First-principles data

DFT (PBE) gives a two-dimensional crystal of Al2TeSe a lowest optical phonon at the zone centre (negative if imaginary) of 52.82 cm⁻¹.